Calculated properties

Al3InPSb3 (R3m, no. 160), -2% uniaxial strain along [11-20] by DFT (LDA) -> cell volume per atom 27.5 Å³/atom
VW2CN2 (C2) by DFT (PBEsol) -> frequency of the lowest Γ-point optical mode (negative values denote imaginary frequencies) 223.2 cm-1
ordered In0.4Ga0.6N (Imm2, no. 44) by PET-OMat-S (machine-learned potential) -> ΔEf -0.25 eV atom⁻¹
MgO4Sn3 (I4mm, no. 107) by rVV10 -> average electron effective mass 0.37 m_0